AlW6Nb [P4/mmm, #123] | DFT (r2SCAN) | calculated bandgap 0.00 eV
Ga6IrTeSe [P-62c] | DFT (r2SCAN) | density of electronic states g(E) within roughly 0.4 eV on either side of the Fermi level 0.328 states/eV per atom
Au2BaSiS3Se [P1, #1], P1 site ordering, fraction of unlike pairs = 50% | hybrid DFT (HSE06) | calculated bandgap 1.91 eV
Ta4GaGeC2 [P-6m2] | MACE-MPA-0 (machine-learned potential) | average volume per atom 14.3 Å³ per atom
Ti2PSn [P63/mmc, #194] | PBEsol+DMFT | highest long-lived on-site d-electron moment in the paramagnetic (PM) phase 0.170 μ_B | highest instantaneous on-site magnetic moment of the d electrons 1.643 μ_B | quasiparticle mass renormalisation 1.175
Pt7Mn [I4/mmm, #139], in the unit cell of TiPt7 | DFT (r2SCAN) | calculated bandgap 0.00 eV
HoNaO2 [R-3m, #166] | DFT (PBEsol) | unit-cell parameter a 3.378 Å | c 16.48 Å | density ρ 6.730 g cm⁻³ | average nearest-neighbour interatomic distance 2.331 Å
ScNbCu4Ga2 [P4/mmm] | MACE-MPA-0 (machine-learned potential) | lowest optical phonon frequency at Γ (imaginary shown as negative) 10.33 1/cm